Computed values

According to DFT (PBEsol), cubic P1 Rh1 Zr1 (F4̄3m) has a volume of 17.3 Å³/atom.

According to DFT (PBEsol), rhombohedral Ti1 Zr4 (R3̄m) has a volume of 20.8 Å³/atom.

According to hybrid DFT (HSE06), Fr2NaTlF6 (Fm-3m) has a volume of 19.4 Å³/atom.

At the mBEEF level, HfTaB4 (P6/mmm) shows a volume of 9.3 Å³/atom.

According to mBEEF, tetragonal Cd1 H5 Na3 (I4/mcm) has a volume of 13.9 Å³/atom.

At the mBEEF level, orthorhombic Cu1 Ge1 N1 O1 (Pmc2₁) shows a volume of 13.4 Å³/atom.

According to hybrid DFT (HSE06), tetragonal Ge2 La1 Mn1 Pd1 (I4̄m2) (+1% isotropic strain within the (110) plane) has a volume of 20.0 Å³/atom.

According to rev-vdW-DF2, monoclinic Pb2 S3 (C2/m) has a volume of 27.2 Å³/atom.

According to DFT (r2SCAN), YPd3Al2 (P6/mmm) has a volume of 17.4 Å³/atom.

According to hybrid DFT (HSE06), cubic Ba3 Ge1 O5 (P4̄3m) has a volume of 19.1 Å³/atom.

According to hybrid DFT (HSE06), hexagonal As1 Cu1 Sn1 (P6₃mc) has a volume of 22.6 Å³/atom.

According to r2SCAN+D3(BJ)-ATM, trigonal Br1 Cs1 O6 Pd1 (P312) has a volume of 16.3 Å³/atom.